First-principles data

TiW2NbO8(010) surface (space group Cmmm), 10.3 Å thick film by HISS+SOC => work function 4.97 eV
Hf2CrSi2 (space group P4/mbm), (100) surface, 16.0 Å film by HSE (remark: doubtful) => work function 3.71 eV
MgNiN (space group P4/mmm), (110) surface, 8.8 Å film by HSE (remark: doubtful) => work function 4.07 eV
Fe7Co(100) surface (space group I4/mmm), 4.0 Å thick film by PBEsol+SOC => work function 4.85 eV